{"formula": "2H-aluminium nitride", "case": "defect pair of a Zn-on-Al substitution and a Zn-on-Al substitution, charge +1, spin 3/2, about Cs symmetry, nucleus: Al with 4 N at 1.86 to 1.89 Å, 1.89 Å from the atom with the most spin", "xc": "PBEsol on HSE06 geometries", "²⁷Al CQ [MHz]": -4.06, "local spin population from Voronoi analysis [electrons]": 0.002}
{"formula": "alpha-aluminum(III) oxide", "case": "Bi-on-Al substitution, charge -1, spin 1/2, about C3 symmetry, nucleus: Al with 6 O at 1.91 to 1.93 Å, 3.12 Å from the atom with the most spin", "xc": "r2SCAN on HSE06 geometries", "²⁷Al CQ [MHz]": 1.73, "local spin population from Voronoi analysis [electrons]": -0.001}